With r2SCAN, we obtain for the (100) surface of hafnium zirconium niobium silicide HfZrNb2Si2 (I4mm) (t_film = 7.6 Å) a γ_surf of 2.5 J m⁻².
Calculations on a (110)-oriented intermetallic PdAu3Al surface (C2/m) (t_film = 11.4 Å) with SevenNet-0 (machine-learned potential) yield a γ_surf of 1.0 J m⁻².
Calculations on the (010) surface of Cu3BiSe4 (Pmn21) (13.7 Å film) with PBEsol yield a γ_surf of 0.3 J m⁻².
Calculations on a (0001)-oriented Ru surface (R-3m) (t_film = 4.3 Å) with HISS (remark: doubtful: it includes the strain energy of another functional's geometry) yield a γ_surf of 2.9 J m⁻².
With r2SCAN+D4, we obtain for a (010)-oriented InGa2As2Sb surface (Cm) (t_film = 6.3 Å) a γ_surf of 0.7 J m⁻².
Calculations on a (100)-oriented intermetallic CaAu2Al surface (Pnma) (t_film = 11.2 Å) with LDA (remark: doubtful: it includes the strain energy of another functional's geometry) yield a γ_surf of 1.5 J m⁻².
Calculations on the (10-10) surface of yttrium palladium silicide YPd2Si (P63/mmc) (t_film = 14.7 Å) with r2SCAN yield a γ_surf of 1.7 J m⁻².
Calculations on the (11-20) surface of HgGa4Sb4Te (R3m) (6.5 Å film) with SevenNet-l3i5 (machine-learned potential) yield a γ_surf of 0.3 J m⁻².
Calculations on the (100) surface of PbSn2Te3 (Immm) (9.0 Å film) with r2SCAN yield a γ_surf of 0.2 J m⁻².
With LDA, we obtain for the (001) surface of NaTlO2 (I41/amd) (9.4 Å film) (remark: doubtful: it includes the strain energy of another functional's geometry) a γ_surf of 1.1 J m⁻².
With r2SCAN, we obtain for the (11-20) surface of Sc4InSnC2 (P-6m2) (8.3 Å film) a γ_surf of 1.6 J m⁻².
Calculations on the (100) surface of magnesium tantalum nitride Mg2TaN3 (Cmc21) (t_film = 5.1 Å) with rev-vdW-DF2 (remark: doubtful: it includes the strain energy of another functional's geometry) yield a γ_surf of 1.5 J m⁻².
With r2SCAN, we obtain for a (100)-oriented intermetallic Zr2Co2Sn surface (P4/mbm) (t_film = 7.1 Å) a γ_surf of 1.9 J m⁻².
With HSE06, we obtain for a (100)-oriented intermetallic Pt3Ni surface (I4/mmm) (t_film = 7.7 Å) (remark: doubtful: it includes the strain energy of another functional's geometry) a γ_surf of 1.9 J m⁻².
Calculations on the (110) surface of VPt4 (I4/m) (8.7 Å film) with PET-OMAD-S (machine-learned potential) yield a γ_surf of 2.4 J m⁻².
With HSE12s, we obtain for the (100) surface of cobalt nickel indium antimonide CoNiInSb (P21) (t_film = 14.6 Å) (remark: doubtful: it includes the strain energy of another functional's geometry) a γ_surf of 0.6 J m⁻².